Computed values

compound; system; theory; Si–N(leaving group) distance [Å]
second intermediate in the aqueous cleavage of the Si-N bond of Si(NHSiH3)2F-NHSiH3 (a cluster model of silicon nitride) by HF2⁻ with NH4⁺; "3 further explicit waters, etchant at 1 mol/L, its parts already together, associative path; at this point: adduct"; B3LYP-D4/C-PCM; 1.859